Computed values

## hexagonal gadolinium oxide(0001) surface (space group P3̄m1), 17.5 Å thin film
DFT-HSE06 results
IP: 6.95 eV

## SnGe₂SiO₈ (space group Pmmm)
MACE-MPA-0+D3(BJ) (machine-learned potential) results
Debye temperature derived from elastic moduli: 704.0 K

## In₂GaAs₂Sb (space group P3m1), mercury dopant on a gallium site, 1 out of 4
DFT (LDA) results
density of states within about 0.4 eV of the Fermi energy: 0.140 states/eV per atom

## Ta₃Ti (space group Fm3̄m), neutral vacancy on the titanium sublattice, Ti-rich case, periodic cell with 32 atoms
DFT-r2SCAN results
remark: doubtful: it includes the strain energy of another functional's geometry
defect formation energy: 2.38 eV

## ScIn3Te4, (100) film, about 8 Å thick, with S for the outermost Te
DFT-HSE06 results
calculated minimum vertical band gap: 1.433 eV

## PbCd2S3 (space group Imm2), (100) surface, 4.2 Å film
HSE06@PBE results
calculated bandgap: 3.39 eV

## SrAl₄O₇ (strontium dialuminate) (space group C2/c), neutral native strontium interstitial, 24-atom supercell, referenced to the pure elements
revPBE results
remark: doubtful: it includes the strain energy of another functional's geometry
defect formation energy: 2.14 eV

## CsI₃ (cesium triiodide) (space group Pnma), (010) face, 10.2 Å thin film
DFT (LDA) results
electron affinity χ: 4.01 eV